Task: estimate the r2SCAN+U result for CoMnF₄ (No. 10).
Answer: formation energy -2.6 eV/atom

Task: estimate the r2SCAN result for Li₂SrSiS₄ (No. 121).
Answer: formation energy -1.6 eV/atom